Calculated properties

Calculations on a (100)-oriented slab of CsHSe (thickness ≈ 10 Å, indices referred to the ordered cell) with optB86b-vdW yield an E_vac − E_VBM of 4.17 eV. Calculations on a neutral Pt vacancy (site 1 of 5) in Sc3TaPt12 in P4/mmm (32-atom cell, from the pure elements) with r2SCAN meta-GGA yield a defect formation enthalpy ΔH_f of 2.29 eV. Calculations on tetragonal Cr4Al5 in I4/mmm with r2SCAN meta-GGA (remark: doubtful) yield a compression modulus of 78 GPa. With r2SCAN meta-GGA, we obtain for the neutral Pt_i defect in tetragonal YPtAu2 in I-4m2 (36-atom host supercell, chemical potentials taken from the elemental phases) a defect formation enthalpy ΔH_f of 1.91 eV.